First-principles data

the reaction Mo(CO)4* → Mo(CO)3* + CO* on Mo(321)
functional: rev-vdW-DF2
remark: this method missed its lab check
activation barrier from the adsorbed reactant: 0.51 eV

reaction Ru(EtCp)(dmpd)* → Ru(dmpd)* + (EtCp)* on Ru(0001) precovered with 1.3 (EtCp) per nm², 1.59 nm² cell, dmpd: 2,4-dimethylpentadienyl
functional: rev-vdW-DF2
remark: this method missed its lab check on clean surfaces' barriers; DFT didn't follow the whole path; the saddle is mainly another motion than the bond's breaking
activation barrier from the adsorbed reactant: 1.17 eV